Simulation summary

compound; symmetry; case; method; remark; result
dissociation of adsorbed Ni(CO)4 into adsorbed Ni(CO)3 and CO on mixed Al/Ni-terminated NiAl(110) precovered with 12.8 aluminum atoms per nm²; -; surface cell area 0.94 nm²; rev-vdW-DF2; "this method missed its lab check on clean surfaces' barriers; the saddle has no imaginary mode on a rigid slab; the surface itself rearranges"; saddle-point energy with respect to the gaseous reactant -0.25 eV
the gas-phase ligand exchange Nb(CH3O)5 + AlH3 → NbH(CH3O)4 + AlH2(CH3O); -; -; ωB97X-D3(BJ); -; "ΔrS(298 K, 1 bar) 28.0 J/(mol K); vibrational zero-point term in ΔrH 5.9 kJ mol⁻¹"
isolated neutral P–Ta atom pair; -; pair energy minus the sum of the isolated-atom energies, lowest state found; scalar-relativistic r2SCAN; not checked against measurements; "interaction energy at a separation of 0.6 Å 835.2 eV; interaction energy at a separation of 0.7 Å 490.7 eV; interaction energy at a separation of 0.8 Å 303.8 eV"
amorphous SiO2 with 4.1 OH per nm²; -; "etch step (*O)SiF3 + HF(g) + H2O(g) → *OH + H2O(g) + SiF4(g) (HF breaking the last Si-O back bond, with H2O as the proton's relay; once the site has reacted with 2 HF), at a site where one Si atom starts bonded to F at 1.57, F at 1.57, F at 1.57, O at 1.59 Å, 1.45 nm² cell"; transition-state theory on RPBE//r2SCAN+rVV10; "r2SCAN+rVV10 missed its lab check on barriers; one patch of a glass that a learned potential made; one site of one small amorphous model; the products lie above the transition state; the surface is metastable, as it has a lower form"; "log10(k/s⁻¹) from the adsorbed state at 25 °C 1.7; log10(k/s⁻¹) from the adsorbed state at 250 °C 6.5; log10(k/s⁻¹) from the adsorbed state at 600 °C 9.1"
decomposition of surface-bound CH3C(O)NCH to surface-bound CH3C(O)NC and hydrogen adatom on Ru(10-15); -; -; harmonic transition-state theory on optB88-vdW//rev-vdW-DF2; the same calculation in rev-vdW-DF2 missed its lab check on barriers; "200 °C forward rate constant, log10(k/s⁻¹) 9.3; 300 °C forward rate constant, log10(k/s⁻¹) 10.1; 400 °C forward rate constant, log10(k/s⁻¹) 10.6; log10 of the reverse reaction rate per site in s⁻¹ at unit coverages and 300 °C 5.7"
a-HfO2 with a surface OH coverage of 6.7 per nm²; -; "reaction O-[C3H9Si]* + Hf(MeCp)2Me2 → O-Hf(MeCp)2Me* + [C3H9Si]Me (Hf(MeCp)2Me2 = dimethylbis(methylcyclopentadienyl)hafnium) at a full inhibitor layer of (dimethylamino)trimethylsilane (bound by SiMe3(NMe2) + H* → SiC3H9* + C2H7N; 2.5 per nm²), less one molecule per cell,, 1.19 nm² supercell"; r2SCAN+rVV10; "an unconfirmed saddle; one patch of a glass that a learned potential made"; "reacting Si-C distance at the transition state 2.45 Å; reacting Hf-O distance at the transition state 2.37 Å; reacting Si-O distance at the transition state 1.75 Å; reacting Hf-C distance at the transition state 2.42 Å"
glassy InGaZnO4; -; "O atom (bonded to 1 Ga and 2 Zn; 3.62 Å from the defect) at interstitial H (charge -1; as a hydroxyl; nearest metals In at 2.6 Å, Zn at 2.6 Å, Ga at 2.7 Å, Ga at 2.8 Å and In at 3.0 Å)"; DFT (r2SCAN); "such values missed their lab check; a learned potential made the glass; metals trap two of the electrons, and in HSE06 such forms are almost never as stable as charge +1; includes a lasting rearrangement of the glass; the sign means little, as η is near 1"; "¹⁷O quadrupolar coupling constant C_Q -3.34 MHz; asymmetry parameter η of the electric field gradient tensor 0.93"
Rh self-diffusion in the plane of the Σ9 (221)[1-10] symmetric tilt GB of fcc Rh; -; -; RPBE; the same calculation in r2SCAN missed its lab check; "E_f(V_Rh) 1.31 eV; energy of formation of a Rh self-interstitial 1.84 eV"
beta-Si3N4; -; Mn incorporated on the Si sublattice, charge -2, spin 5/2, about Cs symmetry, nucleus: Si with 4 N at 1.65 to 1.76 Å, 3.13 Å from the atom with the most spin, mean of 2 alike; DD-PBE0 on HSE06 geometries; the isotropic part lacks core polarization; "²⁹Si Fermi contact term -3.64 MHz; ²⁹Si anisotropic hyperfine parameter b (with A∥ = a + 2b) -0.48 MHz"
a free-standing (010) film of 6 cation layers cut from monoclinic (P21/c) Hf0.5Zr0.5O2; -; Hf and Zr in alternate planes, 1×2 cell, bare; LDA on r2SCAN+rVV10 geometries; not checked against measurements; "surface energy per unit area (mean of both faces) 1.65 J m-2; relative energy with the bulk monoclinic (P21/c) phase set to zero 455.2 meV per cation; abs(E_vac(top face) − E_vac(bottom face)) 0.02 eV"
gas-phase reaction HfCl3(OiPr) → HfHCl3 + Me2CO; -; -; ωB97M-V//PBE0-D3(BJ); not checked against measurements; "enthalpy change of the reaction at 298 K 251.2 kJ mol⁻¹; ΔrG (298 K, 1 bar) 203 kJ mol⁻¹; ΔrG (500 K, 1 bar) 168 kJ mol⁻¹; ΔrG (700 K, 1 bar) 134 kJ mol⁻¹"
bare Mo(110); -; "C atom (in C2H5; bonded to 3 H and C, and to Mo of the surface) of reacted GaEt3 (split into C4H10Ga (on Mo) and C2H5 (on Mo)), coverage 0.89 per nm²"; RPBE ΔSCF on r2SCAN+rVV10 geometries; "its lab check passed, but had no case like this; other products may be lower"; C 1s core-level binding energy relative to EF (calibrated against one experimental peak) 285.04 eV
twin boundary on the (50-52) plane of WC-type MoP; -; -; DFT (r2SCAN); "a lower structure may exist; may depend on the cell's size"; "minimum Mo–Mo separation 3.04 Å; nearest-neighbor Mo-P distance (shortest) 2.26 Å; minimum P–P separation 2.13 Å"
Al4Ca; I4/mmm; random distribution of calcium vacancies, 30% of Ca sites, equivalent to 6.0 per 100 total lattice sites; DFT-PBEsol; a cell changed shape, which a film might not allow; "rms displacement u_rms of atoms from their lattice sites 0.11 Å; largest principal strain against the perfect crystal at equal volume (in any cell, uncertain by up to 2 points) 3.7 %"
CH3 adsorbed on hydroxylated m-ZrO2(-111), 4.5 bridging OH nm⁻²; -; intact molecule, surface coverage 0.75 nm^-2; r2SCAN+rVV10; -; "net atoms-in-molecules (Bader) charge on the adsorbate 0.02 e; E_vac(after adsorption) − E_vac(before adsorption) -0.10 eV; absolute Hirshfeld spin moment of the adsorbate 0.86 Bohr magnetons"
gas-phase dissociative ionization e⁻ + Fe(CO)3(NMe3) → Fe(CO)3 + NMe3⁺ + 2 e⁻; -; -; PBE0-D3(BJ)//ωB97X-D3(BJ); not checked against measurements; thermochemical threshold at 0 K 8.93 eV